First-principles data

| Compound | Space group | Method | net spin moment [μ_B/atom] |
|---|---|---|---|
| ScRhBi | F4̄3m | r2SCAN meta-GGA | 0.00 |
| KNaAl₂S₄ | I4̄ | r2SCAN+rVV10 | 0.00 |
| HfBBr | R3m | r2SCAN+rVV10 | 0.00 |
| RbPt₂B | P4/mmm | DFT (PBEsol) | 0.00 |